Formula; System; Functional; Remark; ⁷¹Ga QCC (C_Q) [MHz]; EFG asymmetry parameter η
InGaZnO4 (amorphous, low density, 4.75 g/cm³); "Ga atom (neighbours O at 1.76, 1.77 and 1.80 Å; nearest metal Ga at 3.07 Å; 2.54 Å from the defect) at an O vacancy (charge +2; the missing O was bonded to 1 In, 1 Ga and 1 Zn; nearest metals Zn at 1.9 Å, In at 2.2 Å, Ga at 2.5 Å, Ga at 3.2 Å and Ga at 3.3 Å)"; r2SCAN; "such values missed their lab check; a learned potential made the glass"; 60.1; 0.19